DFT results

According to HSE06 on r2SCAN geometries, a Zn atom (bonded to 4 O; 3.53 Å from the defect) at interstitial H (charge +1; as a hydroxyl; nearest metals In at 2.6 Å, Zn at 2.6 Å, In at 2.6 Å, Ga at 2.7 Å and Zn at 2.9 Å) in amorphous InGaZnO₄ quenched at 3 K/ps (remark: such values missed their lab check; a learned potential made the glass; includes a lasting rearrangement of the glass) has a C_Q(⁶⁷Zn) of 13.8 MHz.

According to LAK on r2SCAN geometries, a Zn atom (bonded to 4 O; 3.12 Å from the defect) at an O vacancy (charge 0; the missing O was bonded to 2 In and 2 Zn; nearest metals Zn at 1.7 Å, In at 1.8 Å, In at 2.0 Å, Zn at 2.4 Å and Zn at 3.1 Å) in amorphous In-Ga-Zn-O (In:Ga:Zn = 5:1:6) (remark: such values missed their lab check; a learned potential made the glass) has a C_Q(⁶⁷Zn) of -15.6 MHz.